| Crystal | Space group | Method | Calculated direct gap Eg^dir [eV] |
|---|---|---|---|
| trigonal AlLiMgSe5Zn2 | P3m1 | r²SCAN | 0.72 |